First-principles data

formula  space group  case  functional  remark  surface energy per unit area [J m-2]  lab value
(11-20) HfWN2 surface  #187  d_slab = 5.9 Å  PBE  -  2.36  -
(11-20) SiC2 surface  #164  d_slab = 8.7 Å  RPBE  doubtful: it includes the strain energy of another functional's geometry  1.46  -
(100) ordered Hf0.5Zr0.5O2 surface  #65  d_slab = 13.8 Å  PBE  -  0.88  -
stishovite (SiO2)  #136  (100) face, d_slab = 14.7 Å  LAK  doubtful: it includes the strain energy of another functional's geometry  1.31  SiO2 (amorphous): mean surface energy = 0.259 J/m² (296 K, surface in air, HF solution calorimetry)
(001) epsilon-FeSi-type NiSi surface  -  d_slab = 11.2 Å  PBEsol  -  1.07  -
(100) Ni3Sn surface  #59  d_slab = 8.4 Å  PBEsol  -  1.68  -
(110) B2 CoFe surface  #221  d_slab = 9.9 Å  PBE  doubtful: it includes the strain energy of another functional's geometry  2.58  -
(010) orthorhombic Cd2SnO4 surface  -  d_slab = 14.9 Å  LDA  doubtful: it includes the strain energy of another functional's geometry  1.13  -
(11-20) NaInSe2 surface  #166  d_slab = 7.9 Å  PBEsol  -  0.33  -
karrooite (MgTi2O5)  -  (001) face, d_slab = 5.1 Å  r2SCAN+rVV10  doubtful: it includes the strain energy of another functional's geometry  1.65  -
(111) beta-Co surface  -  d_slab = 4.0 Å  MACE-MPA-0 (machine-learned potential)  -  2.21  Co (Fm-3m): mean surface energy = 2.282 J/m² (high temperature, near melting point)
MgZnO2  R3m  (11-20) surface, 8.2 Å film  PBE  -  1.09  -